Calculated properties

| Formula | Symmetry | Case | measured | Theory | Remark | Result |
|---|---|---|---|---|---|---|
| Al4As3Sb | Cm, no. 8 | - | - | DFT-LDA | - | calculated widest gap near the Fermi level 1.053 eV; calculated gap between filled and empty levels 1.053 eV |
| MoVN2 | P-6m2, no. 187 | - | - | r²SCAN | - | lattice constant a 2.808 Å; lattice constant c 5.452 Å; density 7.804 g/cm³; mean distance to the nearest neighbour 2.103 Å; shortest distance between two atoms 2.087 Å |
| Be12W | I4/mmm | neutral Be-on-W antisite, 52-atom cell | - | HSE | - | density of states within about 0.4 eV of the Fermi level 0.111 states/eV per atom |
| Al4ZnCu3La2 | P-4m2, no. 115 | - | - | WC | - | density of states within about 0.4 eV of the Fermi level 0.597 states/eV per atom |
| GaPdRhTi | I-4m2, no. 119 | neutral Ti_Ga, 32-atom cell, μ_i = μ_i(pure element) | - | HSE | doubtful: it includes the strain energy of another functional's geometry | formation energy 1.31 eV |
| GaInCo2Ir2Hf2 | P-4m2, no. 115 | neutral Ir_Hf (site 1 of 2), 32-atom supercell | - | GGA-PBEsol | - | mean outward shift of the defect site's first shell of neighbours -0.059 Å; largest shift of a host atom 0.081 Å |
| TaHfVC3 | P3m1, no. 156 | - | - | r²SCAN | - | lattice constant a 3.144 Å; lattice constant c 7.587 Å |
| Ta4AlC3 | P63/mmc | - | a = 3.09, c = 23.71 Å (β, 413 MAX phase) | r²SCAN | - | lattice constant a 3.124 Å; lattice constant c 24.19 Å |
| La4N2O | R-3m, no. 166 | (11-20) surface plane, thickness t = 7.2 Å | - | vdW-DF-cx | doubtful: it includes the strain energy of another functional's geometry | surface energy 1.34 J/m2 |
| Al5InAs6 | C2, no. 5 | (100) surface plane, thickness t = 18.3 Å | - | HSEsol | - | calculated smallest direct gap 1.582 eV |
| Hf4CrN3 | P63/mmc | C substituting for N (site 2 of 2), 5.56% C | - | HSE | - | net spin moment of the cell 18 μB; largest spin moment on one atom 3.439 μB |
| CoMo2B2 | - | thin film exposing the (100) face, thickness ≈ 11 Å, Ni substituted for the outermost Co | - | r²SCAN | - | work function 4.39 eV |
| Ag2BrCl3 | Pm, no. 6 | - | - | HSE06+D3(BJ) | - | density of states within about 0.2 eV of the Fermi level 0.655 states/eV per atom |
| PtSSe | R-3m, no. 166 | 2D sheet, 4-layer | - | optB88-vdW | - | electron affinity 5.25 eV |
| InKSbH | R3m, no. 160 | neutral V_Sb, 52-atom cell, μ_i = μ_i(pure element) | - | HSE | doubtful: it includes the strain energy of another functional's geometry | formation energy 2.53 eV |
| Cd2KCsSb2 | P-3m1, no. 164 | - | - | r²SCAN+SOC | doubtful: the gap is so narrow that the bands may be inverted | electron effective mass 0.04 m_e |